DFT results

When the third transition state in the aqueous oxidation of the Si-Ge bond of SiH2(OH)-GeH3 (a cluster model of SiGe) by H2O2 with F⁻ (3 further explicit waters, etchant at 1 mol/L, its parts already together, multistep oxidation; at this point: Ge-O forms, Si-Ge breaks, O-O breaks and H transfer) is calculated with ωB97M-V/SMD//B3LYP-D4, the Si(central)–Ge(leaving) Wiberg index is 0.62, the q_IAO(central Si) is 1.09 e and the intrinsic atomic orbital (IAO) charge of the departing germanium is 0.09 e.